Simulation summary

According to HSE06 on r²SCAN geometries, an In atom (neighbours O at 2.13, 2.20, 2.23 and 2.27 Å; H at 1.79 Å; nearest metal Ga at 2.97 Å; 1.79 Å from the defect) at an O vacancy with one H 2.7 Å away (charge 0; as H on metal; the missing O was bonded to 1 In, 1 Ga and 2 Zn; the metals nearest to the vacant site are Ga at 1.7 Å, In at 2.0 Å, Zn at 2.8 Å, Zn at 3.0 Å and Zn at 3.0 Å) in amorphous indium gallium zinc oxide with an atomic ratio of In:Ga:Zn = 3:1:2 (remark: a learned potential made the glass; it may ionize in a larger cell; this form is never the stable one in HSE06) has a spin-up minus spin-down s-electron count in the atomic PAW sphere of 0.020 electrons, a spin-up minus spin-down p occupancy of the atom's PAW sphere of 0.057 electrons and a local d spin magnetization in the PAW sphere of 0.015 electrons.